Simulation summary

melt-quenched amorphous In<sub>2</sub>Ga<sub>2</sub>ZnO<sub>7</sub> / r²SCAN+rVV10 (remark: a learned potential made the glass; this method failed its lab check; its conductivities tend to be low) / Allen-Feldman thermal conductivity (600 K): 0.888 W/(m K)
melt-quenched amorphous SiC<sub>1.275</sub>N<sub>0.225</sub> (mass density 2.881 g cm⁻³) / r²SCAN+rVV10 (remark: a learned potential made the glass; this method failed its lab check; its conductivities tend to be low) / Allen-Feldman thermal conductivity (600 K): 1.63 W/(m K)
melt-quenched amorphous antimony-selenium (29 at.% Sb and 71 at.% Se) / r²SCAN+rVV10 (remark: a learned potential made the glass; this method failed its lab check; its conductivities tend to be low) / Allen-Feldman thermal conductivity (100 K): 0.138 W/(m K) / Allen-Feldman thermal conductivity (150 K): 0.146 W/(m K) / Allen-Feldman thermal conductivity (200 K): 0.149 W/(m K) / Allen-Feldman thermal conductivity (250 K): 0.151 W/(m K) / Allen-Feldman thermal conductivity (400 K): 0.152 W/(m K) / Allen-Feldman thermal conductivity (500 K): 0.153 W/(m K)
melt-quenched amorphous Si-B-Ti-O (cation ratio Si:B:Ti = 50:45:5) / r²SCAN+rVV10 (remark: a learned potential made the glass; the cells have voids; this method failed its lab check; its conductivities tend to be low) / Allen-Feldman thermal conductivity (600 K): 0.903 W/(m K)
melt-quenched amorphous arsenic-tellurium-selenium (29 at.% As, 33 at.% Te and 38 at.% Se) / r²SCAN+rVV10 (remark: a learned potential made the glass; this method failed its lab check; its conductivities tend to be low) / Allen-Feldman thermal conductivity (100 K): 0.127 W/(m K) / Allen-Feldman thermal conductivity (150 K): 0.132 W/(m K) / Allen-Feldman thermal conductivity (200 K): 0.134 W/(m K) / Allen-Feldman thermal conductivity (250 K): 0.135 W/(m K) / Allen-Feldman thermal conductivity (400 K): 0.136 W/(m K) / Allen-Feldman thermal conductivity (500 K): 0.136 W/(m K)
melt-quenched amorphous La-doped SiO<sub>2</sub> (10 cation % La) / r²SCAN+rVV10 (remark: a learned potential made the glass; the cells have voids; this method failed its lab check; its conductivities tend to be low) / Allen-Feldman thermal conductivity (600 K): 1.03 W/(m K)
amorphous Al57Si36Y7 oxide / r²SCAN+rVV10 (remark: a learned potential made the glass; this method failed its lab check; its conductivities tend to be low) / Allen-Feldman thermal conductivity (600 K): 1.28 W/(m K)
amorphous Si75Ca25 oxide / r²SCAN+rVV10 (remark: a learned potential made the glass; this method failed its lab check; its conductivities tend to be low) / Allen-Feldman thermal conductivity (600 K): 0.997 W/(m K)
melt-quenched amorphous Al<sub>38.6</sub>Sc<sub>6.8</sub>O<sub>27.3</sub>N<sub>27.3</sub> / r²SCAN+rVV10 (remark: a learned potential made the glass; this method failed its lab check; its conductivities tend to be low) / Allen-Feldman thermal conductivity (100 K): 0.540 W/(m K) / Allen-Feldman thermal conductivity (150 K): 0.858 W/(m K) / Allen-Feldman thermal conductivity (200 K): 1.10 W/(m K) / Allen-Feldman thermal conductivity (250 K): 1.27 W/(m K) / Allen-Feldman thermal conductivity (400 K): 1.56 W/(m K) / Allen-Feldman thermal conductivity (500 K): 1.66 W/(m K)
amorphous Ge5Te64Se31 / r²SCAN+rVV10 (remark: a learned potential made the glass; this method failed its lab check; its conductivities tend to be low) / Allen-Feldman thermal conductivity (100 K): 0.131 W/(m K) / Allen-Feldman thermal conductivity (150 K): 0.135 W/(m K) / Allen-Feldman thermal conductivity (200 K): 0.137 W/(m K) / Allen-Feldman thermal conductivity (250 K): 0.138 W/(m K) / Allen-Feldman thermal conductivity (400 K): 0.139 W/(m K) / Allen-Feldman thermal conductivity (500 K): 0.139 W/(m K)
amorphous Ti81Hf11Bi8 oxide / r²SCAN+rVV10 (remark: a learned potential made the glass; this method failed its lab check; its conductivities tend to be low) / Allen-Feldman thermal conductivity (100 K): 0.440 W/(m K) / Allen-Feldman thermal conductivity (150 K): 0.662 W/(m K) / Allen-Feldman thermal conductivity (200 K): 0.828 W/(m K) / Allen-Feldman thermal conductivity (250 K): 0.947 W/(m K) / Allen-Feldman thermal conductivity (400 K): 1.14 W/(m K) / Allen-Feldman thermal conductivity (500 K): 1.20 W/(m K)
melt-quenched amorphous Zn-Al-Ga-Mg-O (cation ratio Zn:Al:Ga:Mg = 51:35:7:7) / r²SCAN+rVV10 (remark: a learned potential made the glass; this method failed its lab check; its conductivities tend to be low) / Allen-Feldman thermal conductivity (600 K): 0.992 W/(m K)